Simulation summary

clean (110) facet of W, reaction Mo(cht)(CO)3 → C10H7MoO3* + H* (by C-H scission; Mo(cht)(CO)3 = tricarbonyl(cycloheptatriene)molybdenum) at a full inhibitor layer of trimethoxy(propyl)silane (bound by Si(nPr)(OMe)3 → SiC5H13O2* + CH2O* + ½ H2; 2.0 per nm²), 1.48 nm² cell, gas at 10 Pa; transition-state theory on rev-vdW-DF2//r²SCAN+rVV10 (remark: not checked against measurements; a product has no bond to the surface, and might desorb; an unconfirmed saddle; the inhibitors move aside, over an unknown barrier; with estimated vibrations); log10 of the site-normalized net reaction rate in s⁻¹ at 150 °C, with competing channels neglected: -19.4; log10 of the site-normalized net reaction rate in s⁻¹ at 250 °C, with competing channels neglected: -16.6; log10 of the site-normalized net reaction rate in s⁻¹ at 350 °C, with competing channels neglected: -14.6
NiBr⁻ formation through loss of neutral NH2 in DEA to gaseous NiBr(NH2); CCSD(T)//ωB97X-D3(BJ) (remark: not checked against measurements; a ground state's spin is unsure); thermochemical threshold E_th(0 K): 1.78 eV
reaction TaFCl2⁺(g) → TaFCl⁺(g) + Cl(g); ωB97M-V//ωB97X-D3(BJ) (remark: not checked against measurements); dissociation energy D_0: 5.01 eV
tetragonal (P42/nmc) ZrO2 with Si on 6.25% of the cation sites, clamped to the polar phase's (111) plane at -2% biaxial strain, in its own lowest orientation, one quasi-random Zr30Si2O64 cell; r²SCAN+rVV10; mean Z* of Si: 3.91 e; mean Z* of Zr: 5.38 e; mean Z* of O: -2.64 e
1.85 at.% Sb-substituted Si (Fd-3m, impurity density 9.2×10²⁰ cm⁻³), periodic array of neutral dopants, at the undoped r2SCAN lattice, no spin-orbit coupling; TASK on r²SCAN geometries (remark: not checked against measurements); doped-to-undoped band velocity ratio at the Fermi surface, corrected for supercell band folding: 1; unfolded spectral weight at the Fermi wave vector k_F: 98 %; Sb-projected weight of the band at E_F: 5.3 %; site-projected band weight at the Fermi surface (replaced atom, before doping): 1.9 %
rutile-structured TiO2 with 2 gallium substituted for titanium and 1 missing oxygen atom per 8 formula units, lowest arrangement found, (110) film clamped to the lattice of IrO2, space group P1, the ideal rutile cell's axes a ≤ b; r²SCAN+rVV10 (remark: not checked against measurements; for one orientation of the dopants; from finite fields, so perhaps 2-3% low); optical relative permittivity parallel to a: 5.33; electronic dielectric constant ε_∞ along b: 5.51; optical dielectric constant along the c axis: 6.19
the gas-phase dissociative ionization e⁻ + nBu → C2H5 + C2H4⁺ + 2 e⁻, parent molecule: butyl radical; PBE0-D3(BJ)//ωB97X-D3(BJ) (remark: not checked against measurements); thermochemical threshold E_th(0 K): 11.29 eV
aqueous-phase, H2PO4⁻-mediated Si–N hydrolysis of the SiN_x cluster model Si(NHSiH3)2(OH)-NHSiH3, 3 further explicit waters, etchant at 1 mol/L, an alternative to the lowest path found, associative path; ωB97M-V/C-PCM//B3LYP-D4 (remark: this method missed its lab check; ωB97M-V's Si-N barriers are far below those from measured etch rates); activation free energy at 25 °C (largest rise from the reactants or any earlier minimum): 76.7 kJ mol⁻¹
Mg–Zn pair (neutral atoms, isolated), lowest electronic state found, spin-unrestricted; scalar-relativistic r²SCAN; total spin squared ⟨S²⟩ at an interatomic distance of 0.2 Å: 0.00; total spin squared ⟨S²⟩ at an interatomic distance of 0.25 Å: 2.01; total spin squared ⟨S²⟩ at an interatomic distance of 0.3 Å: 2.01; total spin squared ⟨S²⟩ at an interatomic distance of 0.35 Å: 2.01; total spin squared ⟨S²⟩ at an interatomic distance of 0.4 Å: 2.01; total spin squared ⟨S²⟩ at an interatomic distance of 0.45 Å: 2.01
MoO2(acac)2 adsorbed on Mo(111), acac: acetylacetonate; RPBE//rev-vdW-DF2 (remark: the same calculation in rev-vdW-DF2 missed its lab check; some starts fell apart, so it may be short-lived); E_ads (negative if bound): -3.30 eV; formation energy w.r.t. Mo(s) + CH4(g) + H2O(g) + H2(g): 8.96 eV
solid Ti(C8H14NO2)2(OiPr)2 (C8H14NO2 has SMILES CCN(CC)C(=O)C=C(C)[O-]), molecular crystal, space group P21/c, 4 formula units per primitive cell, hypothetical packing copied from the Zr analogue; rev-vdW-DF2; mass density: 1.262 g/cm^3; lattice constant along the unique axis: 15.765 angstrom
amorphous indium gallium zinc oxide with an atomic ratio of In:Ga:Zn = 4:1:1, O atom (bonded to 3 In; 3.71 Å from the defect) at an O vacancy holding one H (charge -1; as H on metal; the missing O was bonded to 1 In and 2 Ga; nearest metals Zn at 1.7 Å, In at 1.8 Å, In at 2.3 Å, In at 2.4 Å and Ga at 3.5 Å); HSE06 on r²SCAN geometries (remark: such values missed their lab check; a learned potential made the glass; metals trap two of the electrons, and in HSE06 such forms are almost never as stable as charge +1); ¹⁷O quadrupolar coupling constant C_Q: 5.73 MHz
bare Al(111), surface Al atom (bonded to 9 Al, and to Hf of the adsorbate; 0.1 Å below the adsorbate-free surface's top heavy atom; one of 3 alike) beside the adsorbed product of the step Hf(NMe2)4 → Hf(NMe2)3* + NMe2*, coverage 0.91 per nm²; r²SCAN ΔSCF on r²SCAN+rVV10 geometries (remark: its lab check passed, but had no case like this; the product may have lower forms); binding energy of the Al 2p3/2 photoemission line (zero at the Fermi level, calibrated using one measured line): 72.37 eV; XPS chemical shift of Al 2p3/2 from the substrate component: -0.28 eV; Al 2p3/2 BE shift from the substrate line (initial-state part only): -0.27 eV; relaxation contribution to the Al 2p3/2 chemical shift with respect to the substrate peak: -0.01 eV
gas-phase dissociative ionization e⁻ + InMe(NHtBu) → In(NHtBu) + CH3⁺ + 2 e⁻; ωB97M-V//ωB97X-D3(BJ) (remark: not checked against measurements); thermochemical threshold E_th(0 K): 10.55 eV
wurtzite Zn0.67Mg0.33O with zirconium substituted on 2.08% of cation sites and a compensating cation-vacancy concentration of 2.08% of cation sites, stress-free, one quasi-random Zn30Mg16ZrO48 cell; r2SCAN meta-GGA (remark: not checked against measurements); c-axis longitudinal speed of sound under open-circuit conditions: 6.23 km/s
gaseous GeMe3(NCO); PBE0-D3(BJ); dipole moment: 3.92 D; HOMO energy, E_HOMO: -7.87 eV; calculated ΔE_HOMO-LUMO: 7.43 eV; zero-point correction: 324.5 kJ mol⁻¹; standard molar entropy at 298 K: 433 J/(mol K); harmonic wavenumber of the most intense infrared absorption: 2359 cm⁻¹
gallium zinc oxide (amorphous, 2 Ga per 1 Zn), H atom (neighbours Ga at 1.66 Å (which has 3 O), Zn at 1.80 Å (3 O); nearest O at 2.51 and 2.71 Å) at an O vacancy holding one H (charge 0; as H on metal; the missing O was bonded to 2 Ga and 1 Zn; nearest metals Ga at 1.7 Å, Ga at 2.1 Å, Zn at 2.2 Å, Ga at 3.1 Å and Ga at 3.3 Å); LAK on r²SCAN geometries (remark: not checked against measurements; a learned potential made the glass; it may ionize in a larger cell; this form is never the stable one in HSE06); ¹H isotropic hyperfine coupling constant: 52 MHz; A_min(¹H) (hyperfine principal value of smallest magnitude): 46.2 MHz; second-strongest principal hyperfine coupling to the hydrogen-1 nucleus: 46.6 MHz; principal hyperfine parameter A_ii of ¹H (largest in magnitude): 63.3 MHz
4H-carborundum (P63mc), fluorine–fluorine complex (F_i–F_i), 4H polytype, charge 0, atom: F with 1 C at 1.57 Å and 1 Si at 1.67 Å, part of the defect; HSE06 ΔSCF on r²SCAN geometries (remark: such values missed their lab check, which had only other elements); ΔE_B(F 1s) relative to F_C (q = +1): -0.09 eV
initially bare Ir(111), after adsorbing 7.9 N per nm², 0.76 nm² cell; r²SCAN+rVV10; N_broken (back bonds, per cell): 0.0
gas-phase reaction AlH2I → AlHI + H; a collision-limit estimate on ωB97M-V//PBE0-D3(BJ) with Lindemann falloff (remark: not checked against measurements); common logarithm of an upper bound to k in s⁻¹ at 300 °C, N2 bath gas at 100 Pa: -19.4
gaseous IrCp(C2Me2)(CO), C2Me2: 2-butyne; ωB97M-V//PBE0-D3(BJ); ground-state spin multiplicity (2S+1): 1
dissociation step *Al(CH3)I2 → *AlI2 + *CH3 on the Al-terminated (001) facet of theta-phase CuAl2; harmonic transition-state theory on r²SCAN+rVV10//rev-vdW-DF2 (remark: the same calculation in rev-vdW-DF2 missed its lab check on barriers); log10 of the forward rate constant in s⁻¹ at 200 °C: 6.2; log10 of the forward rate constant in s⁻¹ at 300 °C: 7.2; log10 of the forward rate constant in s⁻¹ at 400 °C: 8.0; log10 of the reverse rate coefficient in s⁻¹ per surface site at 300 °C, for unit coverages of the reacting species: 7.9; log10 of the reaction probability per gas-surface collision at 300 °C: 0.0
bixbyite diindium trioxide (Ia-3), beryllium substituting for indium (BeIn), on the In site with 6 O neighbours at a mean 2.19 Å, net spin 2 μB at charge +1 and 1 μB at charge 0; DD-r²SCAN (remark: the same atoms are lower as another defect; the host also self-traps holes; such barriers missed their lab check, and real ones can be far lower); non-radiative hole-capture barrier by Marcus theory, starting from charge state 0: 0.02 eV
hydroxylated m-HfO2(-111) with terminal and bridging OH coverages of 2.3 and 2.3 nm⁻², surface O atom (bonded to 3 Hf, and to Hf of the adsorbate; 1.4 Å below the adsorbate-free surface's top heavy atom) beside the adsorbed product of the step O-H* + O-Hf(C5H5)(NMe2)2* → (O)2Hf(C5H5)(NMe2)* + HNMe2 (earlier: HfCp(NMe2)3 binds at O-H and loses NMe2 as HNMe2), coverage 0.76 per nm²; HSE06 ΔSCF on r²SCAN+rVV10 geometries (remark: its lab check passed, but had no case like this; the product may have lower forms); O 1s binding energy (referenced to the vacuum level of the adsorbate-free surface, calibrated to one measured line): 535.32 eV; XPS chemical shift of O 1s from the substrate component: 0.13 eV